First-principles data

TiC on 2.1 nm HfO2 and 0.5 nm SiO2, cap plane with 1 Al, oxygen plane with 3 vacant, contact plane with 4 vacant, second plane with 4 N by PBE => threshold voltage 0.743 V, log₁₀ of the gate dielectric leakage -7.31 A/cm², channel charge Qch/q 0.146 10¹²/cm², effective work function 4.94 eV, ideal work of adhesion 9.78 J m-2
MoC on 2.8 nm HfO2 and 0.7 nm SiO2, cap plane with 1 Al, oxygen plane with 3 vacant, contact plane with 4 vacant, second plane with 2 N by PBE => threshold voltage 0.611 V, log₁₀ of the gate dielectric leakage -10.6 A/cm², channel charge Qch/q 0.990 10¹²/cm², effective work function 4.83 eV, ideal work of adhesion 8.03 J m-2